Compound  Symmetry  Case  Functional  Band gap used in the calculation (HSE06 with spin-orbit coupling) [eV]
SnCaBa  Pnma  temperature: 600, bands: hse06, carriers: electrons, doping: 19  r²SCAN's bands fitted to HSE06's (with spin-orbit coupling)  0.57
MgNa₂Si  F4̄3m  -  r²SCAN's bands fitted to HSE06's (with spin-orbit coupling)  0.49
FeSi-type ruthenium monosilicide  P2₁3  -  r²SCAN's bands fitted to HSE06's (with spin-orbit coupling)  0.64
TlCu2TaTe4  C2  temperature: 600, bands: hse06, carriers: holes, doping: 19  r²SCAN's bands fitted to HSE06's (with spin-orbit coupling)  1.33
CdAg₂SiTe₄  I4̄2m  temperature: 300, bands: hse06, carriers: holes, doping: 19  r²SCAN's bands fitted to HSE06's (with spin-orbit coupling)  0.90
pyrite-type ZnSe2  Pa-3  temperature: 900, bands: hse06, carriers: electrons, doping: 19  r²SCAN's bands fitted to HSE06's (with spin-orbit coupling)  1.64
quaternary Heusler AlCoFeTi  -  temperature: 300, bands: hse06, carriers: electrons, doping: 19  r²SCAN's bands fitted to HSE06's (with spin-orbit coupling)  1.43
ZrSnTe3  R-3  -  r²SCAN's bands fitted to HSE06's (with spin-orbit coupling)  0.37
LaOSe  Cmce  temperature: 900, bands: hse06, carriers: electrons, doping: 19  r²SCAN's bands fitted to HSE06's (with spin-orbit coupling)  1.38
BiNaTe₂  Fd3̄m  temperature: 600, bands: hse06, carriers: holes, doping: 19  r²SCAN's bands fitted to HSE06's (with spin-orbit coupling)  0.94
AgCu2VSe4  P-42m  temperature: 600, bands: hse06, carriers: holes, doping: 19  r²SCAN's bands fitted to HSE06's (with spin-orbit coupling)  1.59
NaAg3NiPdO6  R3c  temperature: 600, bands: hse06, carriers: electrons, doping: 19  r²SCAN's bands fitted to HSE06's (with spin-orbit coupling)  1.54
Se₅S  P2/c  temperature: 600, bands: hse06, carriers: electrons, doping: 19  r²SCAN's bands fitted to HSE06's (with spin-orbit coupling)  1.56
GaKAs₄  Pnma  temperature: 900, bands: hse06, carriers: holes, doping: 19  r²SCAN's bands fitted to HSE06's (with spin-orbit coupling)  0.85
stannite HgCu₂SiTe₄  I4̄2m  temperature: 600, bands: hse06, carriers: electrons, doping: 19  r²SCAN's bands fitted to HSE06's (with spin-orbit coupling)  0.65
AlGa₄InRu₂  Pnnm  temperature: 600, bands: hse06, carriers: holes, doping: 19  r²SCAN's bands fitted to HSE06's (with spin-orbit coupling)  0.35